Compound	Space group	System	Functional	Remark	Result
KNaLaNbO5	P4/nmm	K vacancy	r2SCAN with HSE06 band edges	further charges may be stable	E(-/0) - E$_{VBM}$ 1.25 eV; E$_{CBM}$ - E(-/0) 3.82 eV
rock salt PbTe	-	lead vacancy defect	r2SCAN+rVV10 with HSE06 band edges	further charges may be stable	E(2-/2+) - E$_{VBM}$ 0.08 eV; E$_{CBM}$ - E(2-/2+) 1.06 eV
beta-Sb$_{2}$O$_{3}$	-	tin dopant on an antimony site	HSE06	further charges may be stable	E(-/+) - E$_{VBM}$ 0.81 eV; E$_{CBM}$ - E(-/+) 2.39 eV
stannite Cu$_{2}$CdSiTe$_{4}$	I$\bar{4}$2m	copper vacancy defect	r2SCAN+rVV10 with HSE06 band edges	-	E(-/0) - E$_{VBM}$ 0.04 eV; E$_{CBM}$ - E(-/0) 1.25 eV